Simulation summary

crystal; space group; case; method; max. long-lived d moment (PM state) [μB]; largest equal-time local magnetic moment of any d shell [μB]; mass enhancement m*/m
Z-phase TaCrN (100) surface; P4/nmm; film thickness 7.5 Å; PBEsol+DMFT; 1.452; 2.496; 1.781
IrPdSi2 (010) surface; Pmc21; film thickness 12.1 Å; PBEsol+DMFT; 0.020; 0.783; 1.006